single gold adatom on the clean (001) face of tetragonal W2N isostructural with β-Mo2N / rev-vdW-DF2 (remark: the surface is metastable, as it has a lower form) / distance to the nearest W atom (at the easiest hop's saddle): 2.53 Å / height above the clean surface's outermost atom (at the easiest hop's saddle): 2.34 Å / Bader charge (at the easiest hop's saddle): -0.48 e / magnitude of its Hirshfeld spin moment (at the easiest hop's saddle): 0.00 μB